DFT results

When one H2 molecule in amorphous MgSiO3 (at one cell's bottleneck, in a ring of 1 Mg, 4 Si and 5 O atoms, centred 1.74 Å from the nearest atom of the undisturbed glass, closest contact H to O 2.10 Å) is calculated with transition-state theory on r2SCAN+rVV10 (remark: not checked against measurements; a learned potential made the glass; uncertain by an order of magnitude or more; a real film may be far more permeable), the log_10 of the 25 °C dilute-gas permeability through that cell, expressed in mol s⁻¹ m⁻¹ Pa⁻¹ is -38.1, the log_10 of the 200 °C dilute-gas permeability through that cell, expressed in mol s⁻¹ m⁻¹ Pa⁻¹ is -29.1, the log_10 of the 400 °C dilute-gas permeability through that cell, expressed in mol s⁻¹ m⁻¹ Pa⁻¹ is -24.5 and the log_10 of the 900 °C dilute-gas permeability through that cell, expressed in mol s⁻¹ m⁻¹ Pa⁻¹ is -19.8.
We ran transition-state theory on r2SCAN+rVV10 on one NH3 molecule in amorphous SiO2 with one OH group to six Si (modelled as Si36O75H6) (at one cell's bottleneck, centred 0.6 Å from the nearest atom of the undisturbed glass, closest contact H to O 2.01 Å) (remark: not checked against measurements; the glass is a bond-switching model; what the saddle joins is unconfirmed; the barrier is only a lower bound for its path; a lower path may be missing; uncertain by an order of magnitude or more; a real film may be far more permeable) and found that its log_10 of the 200 °C dilute-gas permeability through that cell, expressed in mol s⁻¹ m⁻¹ Pa⁻¹ is -22.5 and its log_10 of the 400 °C dilute-gas permeability through that cell, expressed in mol s⁻¹ m⁻¹ Pa⁻¹ is -20.6.
We ran transition-state theory on rev-vdW-DF2 on r2SCAN+rVV10 geometries on one H2O molecule in Si4O5N2 with an amorphous structure (remark: not checked against measurements; a learned potential made the glass; for the intact gas, which may also react with the glass; uncertain by an order of magnitude or more; a real film may be far more permeable; in some cells a lower path may be missing, or the top is approximate, as no saddle converged) and found that its median log10 gas permeability over 5 cells (mol·m⁻¹·s⁻¹·Pa⁻¹, dilute limit, 200 °C) is -24.6, its median log10 gas permeability over 5 cells (mol·m⁻¹·s⁻¹·Pa⁻¹, dilute limit, 400 °C) is -21.8 and its median log10 gas permeability over 5 cells (mol·m⁻¹·s⁻¹·Pa⁻¹, dilute limit, 900 °C) is -18.9.
We ran transition-state theory on r2SCAN+rVV10 on one Xe atom in low-density non-crystalline SiO2 (at one cell's bottleneck, in a ring of 10 Si and 10 O atoms, centred 2.04 Å from the nearest atom of the undisturbed glass, closest contact Xe to O 2.93 Å) (remark: not checked against measurements; the glass is a bond-switching model; may hold only below about 10^4 Pa; uncertain by an order of magnitude or more; a real film may be far more permeable) and found that its log_10 of the 25 °C dilute-gas permeability through that cell, expressed in mol s⁻¹ m⁻¹ Pa⁻¹ is -41.6.
When one Ar atom in amorphous sp²-bonded BN (at one cell's bottleneck, in a ring of 9 B and 9 N atoms, centred 2.13 Å from the nearest atom of the undisturbed glass, closest contact Ar to N 2.53 Å) is calculated with transition-state theory on r2SCAN+rVV10 (remark: not checked against measurements; the glass is a bond-switching model; bonds of the glass change; uncertain by an order of magnitude or more; a real film may be far more permeable), the log_10 of the 25 °C dilute-gas permeability through that cell, expressed in mol s⁻¹ m⁻¹ Pa⁻¹ is -40.2, the log_10 of the 200 °C dilute-gas permeability through that cell, expressed in mol s⁻¹ m⁻¹ Pa⁻¹ is -30.6 and the log_10 of the 400 °C dilute-gas permeability through that cell, expressed in mol s⁻¹ m⁻¹ Pa⁻¹ is -25.7.
We ran transition-state theory on r2SCAN+rVV10 on one Kr atom in organosilicate glass (SiCOH) with CH2 as a quarter of its bridges (modelled as Si32C16O48H32) (at one cell's bottleneck, in a ring of 11 Si, 3 C and 8 O atoms, centred 0.95 Å from the nearest atom of the undisturbed glass, closest contact Kr to H 2.43 Å) (remark: not checked against measurements; the glass is a bond-switching model; may hold only below about 10^5 Pa; uncertain by an order of magnitude or more; a real film may be far more permeable) and found that its log_10 of the 25 °C dilute-gas permeability through that cell, expressed in mol s⁻¹ m⁻¹ Pa⁻¹ is -41.6.
When one triplet O2 molecule in amorphous Si2N2O (at one cell's bottleneck, in a ring of 6 Si, 5 N and 1 O atoms, centred 1.85 Å from the nearest atom of the undisturbed glass, closest contact O to N 2.36 Å) is calculated with transition-state theory on r2SCAN+rVV10 (remark: not checked against measurements; a learned potential made the glass; the search can miss sites where the gas takes an electron or reacts; for the intact gas, which may also react with the glass; uncertain by an order of magnitude or more; a real film may be far more permeable), the log_10 of the 25 °C dilute-gas permeability through that cell, expressed in mol s⁻¹ m⁻¹ Pa⁻¹ is -65.7, the log_10 of the 200 °C dilute-gas permeability through that cell, expressed in mol s⁻¹ m⁻¹ Pa⁻¹ is -47.2, the log_10 of the 400 °C dilute-gas permeability through that cell, expressed in mol s⁻¹ m⁻¹ Pa⁻¹ is -37.8 and the log_10 of the 900 °C dilute-gas permeability through that cell, expressed in mol s⁻¹ m⁻¹ Pa⁻¹ is -28.2.
We ran transition-state theory on r2SCAN+rVV10 on one Ne atom in non-crystalline SiCN hydrogenated to 21 at.% H (cell formula Si46N32C26H28) (at one cell's bottleneck, in a ring of 6 Si, 3 C and 3 N atoms, centred 1.47 Å from the nearest atom of the undisturbed glass, closest contact Ne to H 1.87 Å) (remark: not checked against measurements; the glass is a bond-switching model; uncertain by an order of magnitude or more; a real film may be far more permeable) and found that its log_10 of the 25 °C dilute-gas permeability through that cell, expressed in mol s⁻¹ m⁻¹ Pa⁻¹ is -47.2, its log_10 of the 200 °C dilute-gas permeability through that cell, expressed in mol s⁻¹ m⁻¹ Pa⁻¹ is -35.0 and its log_10 of the 400 °C dilute-gas permeability through that cell, expressed in mol s⁻¹ m⁻¹ Pa⁻¹ is -28.8.
When one Ne atom in glassy phosphosilicate network of composition Si32P4O74 with 0.125 P atoms per Si is calculated with transition-state theory on PBE0-D3(BJ) on r2SCAN+rVV10 geometries (remark: not checked against measurements; the glass is a bond-switching model; uncertain by an order of magnitude or more; a real film may be far more permeable; in some cells the top is approximate, as no saddle converged), the median log10 gas permeability over 5 cells (mol·m⁻¹·s⁻¹·Pa⁻¹, dilute limit, 25 °C) is -20.9, the median log10 gas permeability over 5 cells (mol·m⁻¹·s⁻¹·Pa⁻¹, dilute limit, 200 °C) is -18.3, the median log10 gas permeability over 5 cells (mol·m⁻¹·s⁻¹·Pa⁻¹, dilute limit, 400 °C) is -16.9 and the median log10 gas permeability over 5 cells (mol·m⁻¹·s⁻¹·Pa⁻¹, dilute limit, 900 °C) is -15.5.
We ran transition-state theory on r2SCAN+rVV10 on one H2O molecule in fluorinated silicate glass (SiOF) containing 7 at.% F (Si36F8O68 cell) (at one cell's bottleneck, in a ring of 8 Si and 8 O atoms, centred 2.32 Å from the nearest atom of the undisturbed glass, closest contact H to O 1.85 Å) (remark: not checked against measurements; the glass is a bond-switching model; may hold only below about 10^4 Pa; uncertain by an order of magnitude or more; a real film may be far more permeable) and found that its log_10 of the 25 °C dilute-gas permeability through that cell, expressed in mol s⁻¹ m⁻¹ Pa⁻¹ is -13.8.
We ran transition-state theory on r2SCAN+rVV10 on one Ar atom in a-C:H (36 at.% H, C96H54) (at one cell's bottleneck, centred 1.6 Å from the nearest atom of the undisturbed glass, closest contact Ar to H 2.04 Å) (remark: not checked against measurements; the glass is a bond-switching model; uncertain by an order of magnitude or more; a real film may be far more permeable) and found that its log_10 of the 25 °C dilute-gas permeability through that cell, expressed in mol s⁻¹ m⁻¹ Pa⁻¹ is -53.9, its log_10 of the 200 °C dilute-gas permeability through that cell, expressed in mol s⁻¹ m⁻¹ Pa⁻¹ is -39.3 and its log_10 of the 400 °C dilute-gas permeability through that cell, expressed in mol s⁻¹ m⁻¹ Pa⁻¹ is -31.9.
When one H2O molecule in SiOₓ (amorphous, x = 1.75, cell formula Si40O70) is calculated with transition-state theory on rev-vdW-DF2 on r2SCAN+rVV10 geometries (remark: not checked against measurements; the glass is a bond-switching model; uncertain by an order of magnitude or more; a real film may be far more permeable), the median log10 gas permeability over 5 cells (mol·m⁻¹·s⁻¹·Pa⁻¹, dilute limit, 200 °C) is -21.0, the median log10 gas permeability over 5 cells (mol·m⁻¹·s⁻¹·Pa⁻¹, dilute limit, 400 °C) is -19.3 and the median log10 gas permeability over 5 cells (mol·m⁻¹·s⁻¹·Pa⁻¹, dilute limit, 900 °C) is -17.4.
When one Xe atom in amorphous SiOCN with 11% H (modelled as Si40O40N18C10H14) (at one cell's bottleneck, in a ring of 9 Si, 2 C, 4 N and 3 O atoms, centred 1.67 Å from the nearest atom of the undisturbed glass, closest contact Xe to H 2.48 Å) is calculated with transition-state theory on r2SCAN+rVV10 (remark: not checked against measurements; the glass is a bond-switching model; may hold only below about 10^4 Pa; uncertain by an order of magnitude or more; a real film may be far more permeable), the log_10 of the 25 °C dilute-gas permeability through that cell, expressed in mol s⁻¹ m⁻¹ Pa⁻¹ is -58.6.
We ran transition-state theory on r2SCAN+rVV10 on one triplet O2 molecule in Si30C10O55H30 model of organosilicate glass (SiCOH) with a methyl-to-silicon ratio of 1:3 (at one cell's bottleneck, centred 1.77 Å from the nearest atom of the undisturbed glass, closest contact O to H 2.37 Å) (remark: not checked against measurements; the glass is a bond-switching model; the search can miss sites where the gas takes an electron or reacts; uncertain by an order of magnitude or more; a real film may be far more permeable) and found that its log_10 of the 25 °C dilute-gas permeability through that cell, expressed in mol s⁻¹ m⁻¹ Pa⁻¹ is -18.9, its log_10 of the 200 °C dilute-gas permeability through that cell, expressed in mol s⁻¹ m⁻¹ Pa⁻¹ is -17.4 and its log_10 of the 400 °C dilute-gas permeability through that cell, expressed in mol s⁻¹ m⁻¹ Pa⁻¹ is -16.5.
When one N2 molecule in hydrogenated amorphous silicon carbonitride (SiCN:H) with 39% H (modelled as Si36N22C28H54) (at one cell's bottleneck, centred 1.78 Å from the nearest atom of the undisturbed glass, closest contact N to H 2.41 Å) is calculated with transition-state theory on r2SCAN+rVV10 (remark: not checked against measurements; the glass is a bond-switching model; the top is approximate, as no saddle converged; uncertain by an order of magnitude or more; a real film may be far more permeable), the log_10 of the 25 °C dilute-gas permeability through that cell, expressed in mol s⁻¹ m⁻¹ Pa⁻¹ is -17.1, the log_10 of the 200 °C dilute-gas permeability through that cell, expressed in mol s⁻¹ m⁻¹ Pa⁻¹ is -16.0 and the log_10 of the 400 °C dilute-gas permeability through that cell, expressed in mol s⁻¹ m⁻¹ Pa⁻¹ is -15.4.
When one CO2 molecule in porous carbon-doped oxide (SiCOH) with a methyl-to-silicon ratio of 2:3 (Si27C18O45H54 supercell) is calculated with transition-state theory on r2SCAN+rVV10 (remark: not checked against measurements; the glass is a bond-switching model; uncertain by an order of magnitude or more; a real film may be far more permeable; in some cells the gas only turns or shifts at the saddle, or the top is approximate, as no saddle converged, or a lower path may be missing, or one of the path's saddles is unconfirmed, so the barrier may be too low), the median log10 gas permeability over 5 cells (mol·m⁻¹·s⁻¹·Pa⁻¹, dilute limit, 200 °C) is -12.0 and the median log10 gas permeability over 5 cells (mol·m⁻¹·s⁻¹·Pa⁻¹, dilute limit, 400 °C) is -12.4.
We ran transition-state theory on r2SCAN+rVV10 on one H2 molecule in hydrogenated amorphous silicon nitride (SiN:H) with 20% H (modelled as Si44N62H26) (at one cell's bottleneck, in a ring of 10 Si and 10 N atoms, centred 1.68 Å from the nearest atom of the undisturbed glass, closest contact H to H 1.94 Å) (remark: not checked against measurements; the glass is a bond-switching model; uncertain by an order of magnitude or more; a real film may be far more permeable) and found that its log_10 of the 25 °C dilute-gas permeability through that cell, expressed in mol s⁻¹ m⁻¹ Pa⁻¹ is -22.3, its log_10 of the 200 °C dilute-gas permeability through that cell, expressed in mol s⁻¹ m⁻¹ Pa⁻¹ is -18.9 and its log_10 of the 400 °C dilute-gas permeability through that cell, expressed in mol s⁻¹ m⁻¹ Pa⁻¹ is -17.1.
When one Xe atom in hydrogen-free a-SiOC containing 9 at.% carbon (Si42C10O64 cell) (at one cell's bottleneck, in a ring of 12 Si, 1 C and 11 O atoms, centred 2.75 Å from the nearest atom of the undisturbed glass, closest contact Xe to O 2.95 Å) is calculated with transition-state theory on r2SCAN+rVV10 (remark: not checked against measurements; the glass is a bond-switching model; may hold only below about 10^3 Pa; the top is approximate, as no saddle converged; uncertain by an order of magnitude or more; a real film may be far more permeable), the log_10 of the 25 °C dilute-gas permeability through that cell, expressed in mol s⁻¹ m⁻¹ Pa⁻¹ is -20.1.
We ran transition-state theory on r2SCAN+rVV10 on one H2O molecule in amorphous Al2SiO5 (remark: not checked against measurements; a learned potential made the glass; may hold only below about 10^-7 Pa; for the intact gas, which may also react with the glass; uncertain by an order of magnitude or more; a real film may be far more permeable; in some cells a lower path may be missing, or one of the path's saddles is unconfirmed, so the barrier may be too low) and found that its median log10 gas permeability over 5 cells (mol·m⁻¹·s⁻¹·Pa⁻¹, dilute limit, 25 °C) is -31.2.
We ran transition-state theory on r2SCAN+rVV10 on one H2O molecule in BPSG dielectric containing three boron and two phosphorus atoms per 14 silicon atoms (represented by Si28B6P4O75) (at one cell's bottleneck, in a ring of 6 Si, 1 B, 1 P and 8 O atoms, centred 2.13 Å from the nearest atom of the undisturbed glass, closest contact H to O 1.77 Å) (remark: not checked against measurements; the glass is a bond-switching model; a lower path may be missing; uncertain by an order of magnitude or more; a real film may be far more permeable) and found that its log_10 of the 200 °C dilute-gas permeability through that cell, expressed in mol s⁻¹ m⁻¹ Pa⁻¹ is -16.5, its log_10 of the 400 °C dilute-gas permeability through that cell, expressed in mol s⁻¹ m⁻¹ Pa⁻¹ is -16.2 and its log_10 of the 900 °C dilute-gas permeability through that cell, expressed in mol s⁻¹ m⁻¹ Pa⁻¹ is -15.9.
We ran transition-state theory on r2SCAN+rVV10 on one NH3 molecule in H-containing amorphous SiBCN (8 at.% H, simulated as Si28B24N54C8H10) (at one cell's bottleneck, centred 1.47 Å from the nearest atom of the undisturbed glass, closest contact H to N 1.93 Å) (remark: not checked against measurements; the glass is a bond-switching model; may hold only below about 10^-8 Pa; for the intact gas, which may also react with the glass; the gas only turns or shifts at the saddle; counted from a lower form of the glass; a lower path may be missing; uncertain by an order of magnitude or more; a real film may be far more permeable) and found that its log_10 of the 25 °C dilute-gas permeability through that cell, expressed in mol s⁻¹ m⁻¹ Pa⁻¹ is -58.1.
We ran transition-state theory on r2SCAN+rVV10 on one HF molecule in organosilicate glass (SiCOH) with one methyl group to each Si (modelled as Si22C22O33H66) (at one cell's bottleneck, centred 1.59 Å from the nearest atom of the undisturbed glass, closest contact H to H 1.98 Å) (remark: not checked against measurements; the glass is a bond-switching model; uncertain by an order of magnitude or more; a real film may be far more permeable) and found that its log_10 of the 200 °C dilute-gas permeability through that cell, expressed in mol s⁻¹ m⁻¹ Pa⁻¹ is -13.7 and its log_10 of the 400 °C dilute-gas permeability through that cell, expressed in mol s⁻¹ m⁻¹ Pa⁻¹ is -13.6.
When one Ar atom in GeS2 with an amorphous structure (at one cell's bottleneck, in a ring of 9 Ge and 9 S atoms, centred 2.43 Å from the nearest atom of the undisturbed glass, closest contact Ar to S 3.12 Å) is calculated with transition-state theory on r2SCAN+rVV10 (remark: not checked against measurements; a learned potential made the glass; the top is approximate, as no saddle converged; uncertain by an order of magnitude or more; a real film may be far more permeable), the log_10 of the 25 °C dilute-gas permeability through that cell, expressed in mol s⁻¹ m⁻¹ Pa⁻¹ is -19.4, the log_10 of the 200 °C dilute-gas permeability through that cell, expressed in mol s⁻¹ m⁻¹ Pa⁻¹ is -17.2 and the log_10 of the 400 °C dilute-gas permeability through that cell, expressed in mol s⁻¹ m⁻¹ Pa⁻¹ is -16.1.